MgSe2 [#12] by hybrid DFT (HSE06) (remark: doubtful: it includes the strain energy of another functional's geometry) -> energy relative to the Pnnm structure 80.47 meV/atom
Pt2B [#225] by hybrid DFT (HSE06) (remark: doubtful: it includes the strain energy of another functional's geometry) -> energy relative to the Pnnm structure 70.16 meV/atom